Computed values

Y₆GeSe₂S₃ (space group C2/m); r²SCAN (remark: metallic, and in good metals electrons carry most of the heat); bulk/shear modulus ratio: 1.62; longitudinal sound velocity v_L: 5.49 km s⁻¹; shear wave velocity: 3.19 km s⁻¹; average speed of sound: 3.54 km s⁻¹; characteristic Debye temperature Θ: 372 K; theoretical minimum κ_L: 0.82 W m-1 K-1
La₂NSe (space group R3̄m); r²SCAN; first-neighbor distance r(La–N): 2.67 Å; first-neighbor distance r(La–Se): 3.06 Å
In₅Au₂Ba (space group C2/m); r²SCAN; optical absorption per unit volume of a small spherical particle in water between 400 and 700 nm: 12 μm²/μm³; optical absorption per unit volume of a small spherical particle in water between 700 and 1350 nm: 3.2 μm²/μm³
IrCaCl₆ (space group C2/m); r2SCAN+rVV10 shifted to the HSE06 gap; real part of the refractive index for E ∥ b at 589 nm: 1.92; index of refraction at 589 nm almost perpendicular to the ab-plane: 2.02; refractive index at 589 nm in a direction 3° from the a axis: 2.27
Sn₂AgCaS₄ (space group P2/m); r²SCAN; EFG V_zz (Ag): 0.82 ×10²¹ V/m²; EFG asymmetry parameter η at the Ag site: 0.60; EFG V_zz (Ca): 0.47 ×10²¹ V/m²; EFG asymmetry parameter η at the Ca site: 0.25; modulus of the calcium nuclear quadrupole coupling e²Qq/h: 0.460 MHz; frequency of the uppermost Ca NQR line: 0.098 MHz
In₂BaSi₃O₁₀ (space group P2₁/m); r²SCAN; single-crystal elastic constant C44: 44.0 GPa; single-crystal elastic constant C55: 61.8 GPa; single-crystal elastic constant C66: 55.6 GPa; single-crystal elastic constant C15: -16.2 GPa; single-crystal elastic constant C25: 1.9 GPa; single-crystal elastic constant C35: -16.8 GPa
Na2Mn2O3 (space group P43212); r2SCAN+U; pressure coefficient of the band gap dE_g/dP: 13.5 meV/GPa; calculated dE_g/d ln V: -0.99 eV; calculated derivative of the smallest direct gap with respect to ln V: -1.67 eV; volume scaling exponent of the magnetic moment: 0.13; bulk modulus: 73.2 GPa
Pd₇La₃Ge₄ (space group C2/m); r²SCAN; ρ × λ (worst axis): 35.9 ×10⁻¹⁶ Ω m²
GaIn₃Mg (space group P1̄); r²SCAN; bulk modulus B: 44 GPa
ZnAuYCa (space group F4̄3m); r²SCAN; perceptual lightness L*: 70; CIELAB a*: 2; CIELAB b*: 0.00; C* value in CIELAB color space: 2
C8H18N2NiO6 (space group P21); r2SCAN+rVV10; magnetic moment per atom: 0.1 μ_B/atom
Fe₁₇O₁₈ (space group P1̄); r2SCAN+U; first-neighbor distance r(Fe–O): 1.99 Å
Ti2MnPtSb2 (space group R3m); r²SCAN; unscreened Drude plasma energy: 1.69 eV; lowest unscreened intraband plasma energy over electric-field directions: 1.41 eV; first (lowest) plasmon energy: 16.20 eV; absorptance averaged over the solar spectrum in the opaque limit: 56 %; fraction of daylight transmitted by a 10-nm-thick film: 23 %; energy width ΔE of the hyperbolic window: 0.00 eV
ordered Na₁.₅Li₀.₅PtO₃ (space group C2/m); r2SCAN shifted to the HSE06 gap; energy at which direct absorption first reaches 1 per micrometre: 3.81 eV; calculated absorption onset relative to the band gap: 0.27 eV; energy at which direct absorption first reaches 10 per micrometre: 4.02 eV; optical absorption coefficient for vertical transitions at a wavelength of 589 nm: 0.00 per μm; ideal PCE at 0.5 μm absorber thickness (direct transitions only): 0.2 %
PdRh₂Nb₃ (space group P4/mmm); r²SCAN; modulus of rigidity: 79.4 GPa; modulus of elasticity: 213 GPa; transverse contraction ratio: 0.34; ρ: 10.4 g/cm^3; bulk modulus: 224 GPa; elastic anisotropy index Aᵁ: 2.4
CuErP₂ (space group Pnma); r²SCAN; perceptual lightness L*: 72; CIELAB a*: -2; CIELAB b*: 0.00; C* value in CIELAB color space: 2